Simulation summary

Compound & Symmetry & System & Theory & Remark & Result \\
\hline
breaking of the Si–H bond in SiH$_{2}$(OH)-H by aqueous OH⁻ & - & 3 additional explicit water molecules, 1 M etchant, associative mechanism & ωB97M-V/C-PCM//B3LYP-D4 & this method missed its lab check & Δ‡G at 25 °C (greatest increase from the reactants or any preceding local minimum) 56.7 kJ mol⁻¹; common logarithm of the transition-state theory (TST) rate per bond per second in 1 molar etchant at 25 °C 2.9 \\
tantalum solute at the Σ5 (210)[001] coincidence-site-lattice symmetric tilt boundary in bcc tungsten & - & A = 0.90 nm² per solute & DFT-PBEsol & only its sign in r2SCAN was checked against measurements & Rice-Wang change in work of separation per solute atom, solute left in its as-cleaved position (negative if embrittling) 0.06 eV \\
3C-SiC & F-43m & Cu on Si's site, net spin 3 μB at charge 0 and 2 μB at charge -1 & hybrid DFT (HSE06) & the spin is unsure; such values missed their lab check & emission FWHM at 0 K for hole capture in charge state -1 0.32 eV \\
a-In–Ga–Zn–O with cation ratio In:Ga:Zn = 1:4:1 & - & O atom (bonded to 2 Ga and 1 Zn; to 2 Ga and 2 Zn without the defect; 2.92 Å from the defect) at an O vacancy (charge 0; the missing O was bonded to 1 Ga and 2 Zn; nearest metals Zn at 1.5 Å, Ga at 1.7 Å, Zn at 1.9 Å, Ga at 3.2 Å and In at 3.6 Å) & LAK on r2SCAN geometries & such values missed their lab check; a learned potential made the glass; includes a lasting rearrangement of the glass & oxygen-17 quadrupolar coupling C_Q 4.58 MHz \\
a-SiOₓ (x = 1.75, Si$_{40}$O$_{70}$ model) & - & reaction Si-Si + NH3 → Si-NH2 + H-Si of one molecule with one Si-Si bond, for one 2.32 Å bond taken as typical, between an attacked Si with 3 O and 1 Si nearest neighbours and a leaving Si with 2 O and 2 Si at 106°, 106° and 117° to the bond & PBE0-D3(BJ) on r2SCAN+rVV10 geometries & the same calculation in r2SCAN+rVV10 missed its lab check on reaction energies; the glass is a bond-switching model; other bonds change too & E(product) − E(empty glass) − E(free molecule) 0.21 eV \\
a-Al$_{2}$O$_{3}$ with OH (reconstructed) + 3.6 HCl nm⁻² & - & recoil ejection of Cl from the surface, kick along the outward normal to the Cl atom, which has no covalent bonds to the surface and is outermost, 1.11 nm² cell at 0 K, one trajectory after a recoil of 6.957 eV & r2SCAN molecular dynamics & a learned potential made the glass & kinetic energy of Cl along the surface normal at t = 68.68 fs 3.08 eV; kinetic energy of Cl along the surface normal at t = 82.18 fs 2.70 eV; kinetic energy of Cl along the surface normal at t = 95.68 fs 2.43 eV \\
S in place of one Mo atom 0.1 Å below the Mo/Si-terminated tetragonal MoSi2(110) surface & - & S relaxes off the site & RPBE on rescaled rev-vdW-DF2 geometries & the same calculation in rev-vdW-DF2 missed its lab check on pure metals; metastable, as the impurity lies over 1 eV lower away from the site & formation energy of substitutional S on the Mo site relative to H$_{2}$S(g) − H$_{2}$(g) and Mo(s) 0.77 eV; segregation energy ΔE$_{seg}$ referenced to a like site 4.6 Å beneath the surface (negative values favour this site) -4.52 eV \\
In-Zn-O in the amorphous phase (In:Zn at. ratio 5:1) & - & O atom (bonded to 4 In; 2.75 Å from the defect) at interstitial H (charge -1; as a hydroxyl; nearest metals Zn at 2.2 Å, In at 2.3 Å, In at 2.6 Å, In at 2.8 Å and In at 3.4 Å) & DFT (r2SCAN) & such values missed their lab check; a learned potential made the glass; it may ionize in a larger cell; metals trap two of the electrons, and in HSE06 such forms are almost never as stable as charge +1 & oxygen-17 quadrupolar coupling C_Q -2.13 MHz; EFG tensor asymmetry 0.64 \\